Simulation summary

## β-Si3N4(0001) with 6.0 OH and 6.0 NH per nm², C atom (in C6H18HfN3; bonded to 3 H and N; one of 6 alike) of the adsorbed product of the step O-H* + Hf(NMe2)4 → O-Hf(NMe2)3* + HNMe2, coverage 0.67 per nm²
PBEsol ΔSCF on r2SCAN+rVV10 geometries results
remark: not checked against measurements; the surface is metastable, as it has a lower form; the product may have lower forms
C 1s binding-energy shift relative to gas-phase Hf(NMe2)4 (C bonded to 3 H and N), averaged over 8 atoms of this kind: 0.12 eV

## a Ga vacancy near the interface of HfO2 on GaAs(110), 5.0 Å into the GaAs from interface 2, the lower (110) face of GaAs against HfO2, at a site bonded to 4 As
DFT-HSE06 results
remark: one site in one model; this method missed its lab check
defect level above the GaAs VBM for a change of charge from -2 to -3 with atoms frozen in the initial-state geometry: 1.06 eV
lattice relaxation energy following the vertical -2 → -3 transition: 0.36 eV
defect level above the GaAs VBM for a change of charge from -3 to -2 with atoms frozen in the initial-state geometry: 0.50 eV
lattice relaxation energy following the vertical -3 → -2 transition: 0.21 eV
configuration coordinate displacement ΔQ for the -2/-3 transition: 3.7 amu^½ Å

## copper (Fm3̄m), adsorbed Si* on the (100) facet, (9 1̄ 1) vicinal slab, no reconstruction, steps ∥ [011], terraces 11.4 Å across, 1 Si/7.6 Å of step, mid-terrace adsorption with 4-fold bonding to terrace Cu
DFT-PBEsol results
vertical distance above the unrelaxed terrace plane: 1.37 Å
shortest Si-Cu interatomic distance: 2.29 Å

## Al₃Hf (I4/mmm), free-standing (001) slab, 0.66 nm thick,, tI8 D0₂₂ lattice, 3 layers thick, both surfaces Al-terminated
PBEsol on rescaled r2SCAN geometries results
remark: this method missed its lab check on elements' work functions
workfunction ϕ: 4.32 eV

## otherwise bare GaAs(110), reaction CH3* + H* → CH4(g) (recombinative desorption) at two bonded surface atoms (Ga-CH3 and Sb-H), 1.35 nm² slab cell
rev-vdW-DF2//r2SCAN+rVV10 results
remark: r2SCAN+rVV10 missed its lab check on barriers
activation barrier: 1.14 eV
backward barrier from the adsorbed products: 1.86 eV

## a-InZnO (In:Zn = 2:1), 24 Zn atoms, melt-quench model no. 7, without defects
r2SCAN with semicore states results
remark: such values missed their lab check; a learned potential made the glass
⁶⁷Zn C_Q magnitude averaged over all sites: 20.5 MHz
mean absolute ⁶⁷Zn quadrupolar coupling constant C_Q over the 15 sites coordinated by 4 O atoms: 22.6 MHz
mean absolute ⁶⁷Zn quadrupolar coupling constant C_Q over the 9 sites coordinated by 5 O atoms: 16.9 MHz

## Mg_4 cluster on the clean TiN(100) surface, most stable structure located, not reacted with the substrate
r2SCAN+rVV10 results
remark: this method missed its lab check; a larger cell may hold a lower, longer shape
per-atom dissociation energy of the supported cluster into isolated adatoms: 0.62 eV
dissociation energy for loss of one atom as an isolated adatom: 1.12 eV
formation energy per metal atom (reference: bulk metal): 0.36 eV
per-atom atomization energy of the supported cluster, to free atoms and the bare surface: 1.45 eV
reaction energy for dissociation into adsorbed fragments of 2 and 2 atoms: 1.31 eV

## a-GaZnO (Ga:Zn = 1:5), O atom (bonded to 1 Ga and 2 Zn at 1.80 to 1.98 Å), melt-quench model no. 6, without defects
r2SCAN with semicore states results
remark: such values missed their lab check; a learned potential made the glass
¹⁷O quadrupole coupling constant (C_Q): 4.33 MHz

## gaseous HfBr(NMe2)3, name: bromotris(dimethylamido)hafnium
G0W0@ωB97X-D3(BJ)//ωB97X-D3(BJ) results
remark: not checked against measurements
ionization energy of occupied level 1, counted from the highest, degenerate levels grouped: 8.5 eV
ionization energy of occupied level 2, counted from the highest, degenerate levels grouped: 10.1 eV
ionization energy of occupied level 3, counted from the highest, degenerate levels grouped: 10.8 eV
ionization energy of occupied level 4, counted from the highest, degenerate levels grouped: 11.4 eV
ionization energy of occupied level 5, counted from the highest, degenerate levels grouped: 11.5 eV
ionization energy of occupied level 6, counted from the highest, degenerate levels grouped: 13.2 eV

## the reaction SiF4* → SiF3* + F* on Si-terminated tetragonal WSi2(112) precovered with 9.6 F per nm², 1.24 nm² cell
RPBE//rev-vdW-DF2 results
remark: not checked against measurements; the surface itself rearranges; the layer rearranges into a higher form than its reference, and a lower one may exist; an adsorbed state may be short-lived; may include a further rebuilding of the surface
surface reaction energy ΔE, each adsorbate in its own cell: 1.33 eV

## transition state of the first step of aqueous silicon–nitrogen bond cleavage by H₂F₃⁻ in the silicon nitride model compound Si(NH₂)F₂–N(SiH₃)₂, 3 further explicit waters, etchant at 1 mol/L, associative path; at this point: Si-F forms and H transfer
B3LYP-D4/C-PCM results
distance between the central Si and the leaving N: 1.705 Å
absolute value of the imaginary frequency: 120 cm^-1
length of the forming Si–F bond: 2.561 Å
entering group–reaction centre–leaving group angle: 80 °

## Si(100)-(2×1):H with one H bonded to each Si of every dimer, band of the bend of SiH bonded to three Si (6 modes per cell) at the reacting site after the step Si-H* + Mo(NtBu)2(NMe2)2 → Si-Mo(NtBu)2(NMe2)* + HNMe2, lateral cell size 1.2 nm²
DFT-PBEsol results
remark: the product may have lower forms
intensity-weighted average harmonic wavenumber: 589 cm^-1

## aqueous Si-Cl bond hydrolysis in the halogen-etched Si model cluster Si(SiH₃)₃-Cl, direct reaction in pure water with 6 more waters included explicitly, no intermediate adduct
ωB97M-V/SMD//B3LYP-D4 results
remark: this method missed its lab check
electronic energy of the reactant complex relative to the isolated reactants: -32.5 kJ mol⁻¹
transition-state electronic energy relative to separated reactants, Si-O bond making, Si-Cl scission and H transfer: -17.8 kJ mol⁻¹
electronic energy of the product complex relative to the isolated reactants: -51.1 kJ mol⁻¹

## GaAs (110) (bare starting surface, added chlorine coverage 5.9 nm⁻²), recoil ejection of GaCl from the surface, single-trajectory MD, 4.296 eV recoil of the whole GaCl group along the outward surface normal, 2 Ga-As and 1 Ga-Cl bonds to the surface, Ga 1.95 Å below the highest atom, 1.35 nm² cell, 0 K
r2SCAN molecular dynamics results
maximum displacement magnitude among slab atoms when the GaCl has just cleared the surface: 0.58 Å

## reaction I2* → 2 I* on Si-terminated MnP-type RhSi(011) (axes b < a < c) precovered with 8.8 Cl per nm², simulation cell of 1.58 nm² in the surface plane
harmonic transition-state theory on rev-vdW-DF2 results
remark: this method missed its lab check on clean surfaces' barriers; the saddle has no imaginary mode on a rigid slab
log10(k_1/s⁻¹), forward step, T = 200 °C: 6.5
log10(k_1/s⁻¹), forward step, T = 300 °C: 7.5
log10(k_1/s⁻¹), forward step, T = 400 °C: 8.2
log10(k_rev/s⁻¹) at 300 °C, per site at unit coverages: -3.0

## substitutional chlorine impurity (Cl_O) in amorphous In-Ga-Zn-O of composition In:Ga:Zn = 10:1:1
HISS results
remark: a learned potential made the glass; not checked against measurements; a lower hop is often missed; one hop doesn't show how mobile it is
standard deviation over sites of the lowest single-hop barrier for Cl migration, charge +1: 0.75 eV

## one hafnium atom on free-standing monolayer 1H-WSe₂ with oxygen in place of one selenium of the upper face, initial adsorption site, atom arriving from below
r2SCAN+rVV10 results
Bader charge on the Hf atom: 0.94 e
Hirshfeld atomic spin moment, Hf: 2.15 μ_B
net spin moment: 4 μ_B
nearest-neighbor Hf–Se distance: 2.55 Å
nearest-neighbor Hf–W distance: 3.37 Å

## Ga7AlAs8 (F-43m), Rh on Ga's site, an ordered alloy, on the 4a site with 4 As neighbours at a mean 2.46 Å
DD-RSH-CAM results
remark: a charge may not be stable
zero-phonon line for electron capture in charge state 0: 0.89 eV
relaxation energy E_rel (electron capture, initial charge 0): 0.14 eV
average phonon energy ⟨ħω⟩ for electron trapping at a defect of charge 0: 24 meV
S (Huang–Rhys, lower bound) for e⁻ capture at q = 0: 6.0
classical electron capture barrier ΔE_b (initial charge 0): 0.96 eV
E_em (radiative e⁻ capture, initial charge 0): 0.75 eV

## gas-phase abstraction Al(CH3CH(CH3)O)(CH3)2 + H → Al(CH3CH(CH3)O)(CH2)(CH3) + H2
ωB97M-V//ωB97X-D3(BJ) results
remark: this method missed its lab check on activation energies
Δ‡H at 298 K (doublet PES, referenced to separated reactants): 30.8 kJ mol⁻¹

## bare Ru(0001), band of the bend of CH bonded to two C and Ru (mixed with the C-C stretch of CH bonded to two C and Ru; the 4th highest in wavenumber of 6 such; 2 modes per cell) at the reacting site after the step RuCp2 → C10H9Ru* + H* (RuCp2 dissociates at a C-H bond of a ring), 1.0 nm² cell
r2SCAN+rVV10 results
remark: not checked against measurements; the product may have lower forms
IR intensity per cell from the dynamic dipole normal to the surface: 2.7 km/mol

## amorphous SrTiO3, reaction Ti-O + H2 → Ti-H + H-O of one molecule with one Ti-O bond, at one 1.98 Å bond picked for a low transition state, with the attacked Ti bonded to 5 O, and the leaving O to 3 Ti and 1 Sr at angles of 96°, 107° and 156° to the bond
PBE0-D3(BJ) on r2SCAN+rVV10 geometries results
remark: a learned potential made the glass; reducing the cations instead may be far more favourable; the attacked bond doesn't fully break
calculated Γ-point band gap of the cell at the transition state: 5.62 eV
calculated E_g (supercell, Γ, product state): 5.44 eV

## the reaction SiH2I* → SiHI* + H* on Si/Ti-terminated Ti5Si3(0001)
RPBE//rev-vdW-DF2 results
remark: not checked against measurements; the program warned about an electronic state
surface reaction energy ΔE, each adsorbate in its own cell: -0.78 eV

## gaseous Pd(OH)(hfac), name: (hexafluoroacetylacetonato)(hydroxo)palladium
G0W0@ωB97X-D3(BJ)//ωB97X-D3(BJ) results
remark: not checked against measurements
ionization energy of occupied level 19, counted from the highest, degenerate levels grouped: 19.0 eV
ionization energy of occupied level 20, counted from the highest, degenerate levels grouped: 20.8 eV
ionization energy of occupied level 21, counted from the highest, degenerate levels grouped: 21.4 eV
ionization energy of occupied level 22, counted from the highest, degenerate levels grouped: 22.5 eV
ionization energy of occupied level 23, counted from the highest, degenerate levels grouped: 24.1 eV
ionization energy of occupied level 24, counted from the highest, degenerate levels grouped: 25.0 eV

## monoclinic HfO2 (P21/c), Te on O's site, charge +1, spin 1/2, on the O site with 3 Hf at a mean 2.08 Å, about C1 symmetry, nucleus: O with 3 Hf at 2.04 to 2.29 Å, 2.63 Å from the atom with the most spin
DD-PBE0 on HSE06 geometries results
remark: this charge is never the stable one
¹⁷O isotropic hyperfine coupling constant: -23.2 MHz
¹⁷O anisotropic hfi parameter (A∥ − a)/2: -16.6 MHz
¹⁷O C_Q: -0.61 MHz
Voronoi spin population of the atom: 0.103 electrons

## cleavage of the Si–H bond in the Si(OSiH₃)₃–H cluster model of native silicon oxide by OH⁻ in aqueous solution, explicit solvation by 3 further H2O, 1 mol dm⁻³ etchant, by an associative mechanism
PBE0-D3(BJ)/SMD//B3LYP-D4 results
remark: this method missed its lab check
Gibbs energy change from the separated reactants to the first intermediate (adduct) at 25 °C: 12.0 kJ mol⁻¹
Gibbs energy of the 2nd intermediate with respect to the infinitely separated reactants at 25 °C (bond ruptured, new group attached to the centre): 18.4 kJ mol⁻¹

## bare AlN(101̄0) following chlorine adsorption, 2.2 × 10¹⁴ cm⁻² Cl added, reaction HCl(g) → Cl(surface) + 1/2 H2(g), lateral cell area of 0.93 nm²
r2SCAN+rVV10 results
remark: not checked against measurements
average ΔE of reaction over the coverage range from zero to the present coverage: -1.14 eV

## zinc blende GaN with Li on 8.33% of the cation sites and Si on 16.7% of the cation sites, stress-free, one quasi-random Ga36Si8Li4N48 cell
r2SCAN+rVV10 results
average Bader charge per Ga atom: 1.65 e
average Bader charge per Li atom: 0.87 e
average Bader charge per Si atom: 3.14 e
average Bader charge per N atom: -1.83 e

## alpha-quartz SiO2 (P3221), Ga on Si's site next to interstitial Cu, charge -1, spin 1/2, about C1 symmetry, nucleus: Cu with 2 O at 1.96 to 2.29 Å and 1 Si at 2.34 Å, part of the defect and with the most spin
DFT-HSE06 results
remark: not checked against measurements; this charge is never the stable one
C_Q(⁶³Cu): 42.0 MHz
η_Q: 0.45

## a-GaZnO (Ga:Zn = 5:1), O atom (bonded to 2 Ga and 1 Zn; 2.80 Å from the defect) (the lower in shift of 2 such) at interstitial H (charge -1; as H on metal; nearest metals Zn at 1.6 Å, Ga at 1.8 Å, Ga at 2.7 Å, Ga at 2.8 Å and Ga at 2.8 Å)
DFT-r2SCAN results
remark: not checked against measurements; a learned potential made the glass; usually not the lowest form at this charge; without the cell's charged background, about 0.2 eV higher per unit of positive charge; with the core hole its sign may differ
initial-state O 1s core-level binding energy shift relative to the O average in the defect-free film: -0.04 eV
initial-state O 1s core-level binding energy shift relative to the same atom in the defect-free structure: -0.04 eV

## NO on 2×1-reconstructed Si₀.₅Ge₀.₅(100) with both atoms of each dimer capped by one Cl, associative (non-dissociative) adsorption at 0.82 nm⁻²
RPBE-D3//r2SCAN+rVV10 results
remark: not checked against measurements; the gap nearly closes, so it's sensitive to the cell and method; one random arrangement of the alloy; at best metastable, as a reacted form is lower in r2SCAN+rVV10
adsorption energy E_ads (negative = exothermic): -0.07 eV

## W(110) (clean surface), ordered monolayer of the carboxylic acid C12H25NO2 (R-COOH → RCOO* + ½ H2, R = 11-aminoundecyl)
optB88-vdW on rev-vdW-DF2 geometries results
remark: not checked against measurements; a small difference, which magnifies errors; at one density or more, a carboxylate has bent over, and binds through its carbon too
ΔE_rxn per additional molecule for a coverage change from 3.54 to 4.04 nm⁻² (exothermic if negative): -3.0 eV
ΔE_rxn per additional molecule for a coverage change from 4.04 to 4.72 nm⁻² (exothermic if negative): -3.9 eV

## CH₂-bridged OSG (SiCOH) with CH₂ at 25% of the bridging sites (modeled as Si₃₂C₁₆O₄₈H₃₂), reaction Si-C + HBr → Si-Br + H-C of one molecule with one Si-C bond, one bond chosen for a low TS, 1.87 Å long, coordination 2 O + 2 C at the attacked Si and 2 H + 2 Si at the leaving C, angles to the bond at that C 109°, 110°, 111°
rev-vdW-DF2 on r2SCAN+rVV10 geometries results
remark: not checked against measurements; the glass is a bond-switching model
reactant complex energy with respect to the isolated molecule and the empty glass: -0.49 eV